Crystal, Space group, Case, Theory, Result
W2VTa, Imm2, -, DFT (PBEsol), electrical resistivity at 300 K 8 μΩ cm
NbNiGe, P63mc, on the lattice of ZrNiGe, HSE06 hybrid DFT, N(E) within ~0.2 eV of EF 0.308 states/eV per atom